* orthorhombic BaZn2(BO3)2 (P212121, orthorhombic): r2SCAN powder d_eff 0.25 pm/V, maximum SHG coefficient d for parallel pump and harmonic polarizations 0.34 pm/V, Miller coefficient 0.028 pm/V
* monoclinic AgZn3(CO3)4 (C2, monoclinic), T = 600 K: r2SCAN κ_L along a in a single 100 nm grain 1.3 W m-1 K-1, lattice contribution to the thermal conductivity along b within one grain of size 100 nm 1.2 W m-1 K-1, c-axis lattice thermal conductivity of a single 100 nm grain 1.5 W m-1 K-1
* orthorhombic TiSe5 (Cmcm, orthorhombic), T = 300 K: r2SCAN+rVV10 phonon frequency at 50% of cumulative κ_lat (grain size 100 nm) 60 1/cm, phonon frequency at 90% of cumulative κ_lat (grain size 100 nm) 124 1/cm
* rhombohedral Sb4Se3 (R-3m, rhombohedral), electrons: r2SCAN+SOC (remark: The undoped crystal's own electrons and holes change the coefficient by 10 μV/K or more up to 10²⁰ per cm³ at 300 K, up to 10²⁰ at 600 K and up to 10²⁰ at 900 K, and the second set's often at heavier doping and lower temperature too. Those values, of which some even have their sign reversed, hang on the overlap, and on giving electrons and holes the same relaxation time. r2SCAN can close a real gap. HSE06 gives these bands no gap) Seebeck coefficient α for a doping density of 1e+18/cm³ at 300 K 37 μV/K, Seebeck coefficient α for a doping density of 1e+19/cm³ at 300 K 39 μV/K, Seebeck coefficient α for a doping density of 1e+20/cm³ at 300 K 45 μV/K, Seebeck coefficient α for a doping density of 1e+21/cm³ at 300 K -36 μV/K